{"formula": "amorphous SiO2 surface bearing 4.1 OH groups per nm²", "case": "full inhibitor layer of benzoic acid (bound by PhCOOH + OH* → C7H5O2* + H2O), 1.45 nm² slab cell, inhibitor loading 3.4 molecules/nm²", "xc": "HSE06-D3(BJ)//r2SCAN+rVV10", "remark": "r2SCAN+rVV10 missed its lab check on layers' densities and losses; one patch of a glass that a learned potential made; the slab has a lower form", "average ΔE of reaction per molecule [eV]": -0.11, "reaction energy for reinstating the most weakly bound molecule in the layer [eV]": 0.03}